a fit to the RPA's screening (on r2SCAN's bands) gives Na4BaTi2Si10B2O30 (P-1) an inverse screening length μ of 1.36 Å⁻¹. a fit to the RPA's screening (on r2SCAN's bands) predicts that kesterite Ag2ZnGeS4 (I-4) has an inverse screening length μ of 1.27 Å⁻¹. a fit to the RPA's screening (on r2SCAN's bands) predicts that ordered Mg$_{0.75}$Cd$_{0.25}$Se (Pmn2$_{1}$, no. 31) has an inverse screening length μ of 1.15 Å⁻¹. a fit to the RPA's screening (on r2SCAN's bands) gives langasite-type La$_{3}$Ga$_{5}$ZrO$_{14}$ an inverse screening length μ of 1.40 Å⁻¹. a fit to the RPA's screening (on r2SCAN's bands) gives Ag$_{2}$HgGeTe$_{2}$S$_{2}$ (P1, no. 1) an inverse screening length μ of 1.19 Å⁻¹. a fit to the RPA's screening (on r2SCAN's bands) gives K2Zn3Se4 (Ibam) an inverse screening length μ of 1.20 Å⁻¹. a fit to the RPA's screening (on r2SCAN's bands) gives BeCdSi$_{2}$P$_{4}$ (I$\bar{4}$, no. 82) an inverse screening length μ of 1.26 Å⁻¹. a fit to the RPA's screening (on r2SCAN's bands) predicts that Ca$_{3}$Ga$_{2}$S$_{6}$ (R$\bar{3}$m, no. 166) has an inverse screening length μ of 1.26 Å⁻¹. a fit to the RPA's screening (on r2SCAN's bands) gives RbNa$_{2}$Ag$_{3}$P$_{2}$ (R$\bar{3}$m, no. 166) an inverse screening length μ of 1.16 Å⁻¹. a fit to the RPA's screening (on r2SCAN's bands) predicts that Sr$_{8}$P$_{5}$F (P1, no. 1) has an inverse screening length μ of 1.19 Å⁻¹. a fit to the RPA's screening (on r2SCAN's bands) predicts that Er2Ge2O7 (Fd-3m) has an inverse screening length μ of 1.47 Å⁻¹. a fit to the RPA's screening (on r2SCAN's bands) predicts that boron monoselenide (R$\bar{3}$m, no. 166) has an inverse screening length μ of 1.28 Å⁻¹. a fit to the RPA's screening (on r2SCAN's bands) gives ZnAlON (Pmn21) an inverse screening length μ of 1.41 Å⁻¹. a fit to the RPA's screening (on r2SCAN's bands) gives La3SbS6 (P21) an inverse screening length μ of 1.24 Å⁻¹. a fit to the RPA's screening (on r2SCAN's bands) predicts that titanium trisulfide (P2$_{1}$/m, no. 11) has an inverse screening length μ of 1.34 Å⁻¹. a fit to the RPA's screening (on r2SCAN's bands) gives perovskite lanthanum rhodate an inverse screening length μ of 1.43 Å⁻¹. a fit to the RPA's screening (on r2SCAN's bands) predicts that Na$_{4}$AgCl$_{5}$ (Immm, no. 71) has an inverse screening length μ of 1.28 Å⁻¹. a fit to the RPA's screening (on r2SCAN's bands) predicts that Pb2Pa2O7 (Fd-3m) has an inverse screening length μ of 1.32 Å⁻¹. a fit to the RPA's screening (on r2SCAN's bands) gives InSbS$_{2}$ (P2$_{1}$/m, no. 11) an inverse screening length μ of 1.21 Å⁻¹. a fit to the RPA's screening (on r2SCAN's bands) gives smithsonite (ZnCO3) (R-3c) an inverse screening length μ of 1.52 Å⁻¹. a fit to the RPA's screening (on r2SCAN's bands) gives Bi4Te5S (Cm) an inverse screening length μ of 1.15 Å⁻¹. a fit to the RPA's screening (on r2SCAN's bands) predicts that Si$_{2}$BAs (I$\bar{4}$2d, no. 122) has an inverse screening length μ of 1.30 Å⁻¹. a fit to the RPA's screening (on r2SCAN's bands) predicts that YAgTe2 (P-421m) has an inverse screening length μ of 1.23 Å⁻¹. a fit to the RPA's screening (on r2SCAN's bands) predicts that ordered MoSe$_{0.5}$S$_{1.5}$ (P3m1, no. 156) has an inverse screening length μ of 1.37 Å⁻¹. a fit to the RPA's screening (on r2SCAN's bands) predicts that LiTaO$_{2}$ (P6$_{3}$/mmc, no. 194) has an inverse screening length μ of 1.43 Å⁻¹. a fit to the RPA's screening (on r2SCAN's bands) gives ordered Cd$_{0.5}$Zn$_{0.5}$Te (I$\bar{4}$2d, no. 122) an inverse screening length μ of 1.15 Å⁻¹. a fit to the RPA's screening (on r2SCAN's bands) predicts that CsAuSnS$_{3}$ (C2/m, no. 12) has an inverse screening length μ of 1.19 Å⁻¹. a fit to the RPA's screening (on r2SCAN's bands) gives Na$_{2}$CdS$_{2}$ (P3m1, no. 156) an inverse screening length μ of 1.19 Å⁻¹. a fit to the RPA's screening (on r2SCAN's bands) gives Cd5Se4S (P3m1) an inverse screening length μ of 1.17 Å⁻¹. a fit to the RPA's screening (on r2SCAN's bands) gives ordered Mg$_{0.5}$Cd$_{0.25}$Zn$_{0.25}$O (I$\bar{4}$2m, no. 121) an inverse screening length μ of 1.36 Å⁻¹. a fit to the RPA's screening (on r2SCAN's bands) gives Rb$_{2}$InGe$_{4}$As$_{7}$ (Cm, no. 8) an inverse screening length μ of 1.16 Å⁻¹. a fit to the RPA's screening (on r2SCAN's bands) predicts that Cd$_{3}$Se$_{2}$S (Cc, no. 9) has an inverse screening length μ of 1.19 Å⁻¹.